Computed values

Ta4ZnGeC2 (P-6m2)
functional: DFT-r2SCAN
4p orbital population per Ge atom (occupied states): 2.9
occupied Ge 4p band centre relative to E_F: -3.73 eV
2p orbital population per C atom (occupied states): 3.3
occupied C 2p band centre relative to E_F: -5.22 eV

CaTi4Rh5 intermetallic (P4/mmm, No. 123)
functional: DFT-r2SCAN
3d orbital population per Ti atom (occupied states): 2.7
occupied Ti 3d band centre relative to E_F: -2.93 eV
4d orbital population per Rh atom (occupied states): 8.4
occupied Rh 4d band centre relative to E_F: -3.31 eV

La2Pd3PtGa2 (P3m1)
functional: DFT-r2SCAN
5d orbital population per La atom (occupied states): 2.0
occupied La 5d band centre relative to E_F: -2.70 eV
4f orbital population per La atom (occupied states): 0.2
occupied La 4f band centre relative to E_F: -2.42 eV
4d orbital population per Pd atom (occupied states): 9.3
occupied Pd 4d band centre relative to E_F: -3.38 eV

terbium palladium germanide TbPdGe2 (Immm, No. 71)
functional: DFT-r2SCAN
5d orbital population per Tb atom (occupied states): 2.1
occupied Tb 5d band centre relative to E_F: -2.83 eV
4d orbital population per Pd atom (occupied states): 9.2
occupied Pd 4d band centre relative to E_F: -4.16 eV
4s orbital population per Ge atom (occupied states): 1.4
occupied Ge 4s band centre relative to E_F: -8.97 eV

CsKIn2I8 (R-3)
functional: r²SCAN+rVV10
5p orbital population per In atom (occupied states): 1.6
5p orbital population per I atom (occupied states): 5.3
centroid of the occupied I 5p PDOS (E_VBM = 0): -1.10 eV

rubidium lithium palladium chloride RbLiPdCl6 (P312, No. 149)
functional: r²SCAN+rVV10
4p orbital population per Rb atom (occupied states): 6.0
centroid of the occupied Rb 4p PDOS (E_VBM = 0): -8.63 eV
4d orbital population per Pd atom (occupied states): 8.2
centroid of the occupied Pd 4d PDOS (E_VBM = 0): -3.39 eV
3p orbital population per Cl atom (occupied states): 5.4
centroid of the occupied Cl 3p PDOS (E_VBM = 0): -1.38 eV

Fe3B7O13F (R3c, No. 161)
functional: r²SCAN+U
3d orbital population per Fe atom (occupied states): 6.2
centroid of the occupied Fe 3d PDOS (E_VBM = 0): -3.30 eV
2p orbital population per B atom (occupied states): 1.1
centroid of the occupied B 2p PDOS (E_VBM = 0): -6.99 eV
2p orbital population per O atom (occupied states): 5.0
centroid of the occupied O 2p PDOS (E_VBM = 0): -4.79 eV

Ba4Mg3Au intermetallic (P4/mmm, No. 123)
functional: DFT-r2SCAN
5p orbital population per Ba atom (occupied states): 6.0
occupied Ba 5p band centre relative to E_F: -14.22 eV
5d orbital population per Au atom (occupied states): 9.9
occupied Au 5d band centre relative to E_F: -4.34 eV

TbRhSn (P-62m)
functional: DFT-r2SCAN
5d orbital population per Tb atom (occupied states): 2.1
occupied Tb 5d band centre relative to E_F: -2.34 eV
4d orbital population per Rh atom (occupied states): 8.4
occupied Rh 4d band centre relative to E_F: -2.27 eV
5s orbital population per Sn atom (occupied states): 1.3
occupied Sn 5s band centre relative to E_F: -7.76 eV

Nb4GeB2P (P-6m2, No. 187)
functional: DFT-r2SCAN
2p orbital population per B atom (occupied states): 2.4
occupied B 2p band centre relative to E_F: -2.99 eV
3p orbital population per P atom (occupied states): 3.5
occupied P 3p band centre relative to E_F: -3.90 eV

ScPt5Ga (P4/mmm)
functional: DFT-r2SCAN
4p orbital population per Ga atom (occupied states): 2.4
occupied Ga 4p band centre relative to E_F: -3.73 eV

Ba2Pt8As (Amm2)
functional: DFT-r2SCAN
4p orbital population per As atom (occupied states): 3.6
occupied As 4p band centre relative to E_F: -4.98 eV